{"formula": "P4N4Cl8 (K form)", "xc": "HSE", "computed minimum direct band gap [eV]": 5.48, "computed Eg (with SOC) [eV]": 5.43}
{"formula": "AgK2Rb3I6", "sg": "C2/m", "xc": "r2SCAN+rVV10", "average partial charge on rubidium by Bader partitioning [e]": 0.81, "average partial charge on potassium by Bader partitioning [e]": 0.82, "average partial charge on silver by Bader partitioning [e]": 0.46, "average partial charge on iodine by Bader partitioning [e]": -0.76}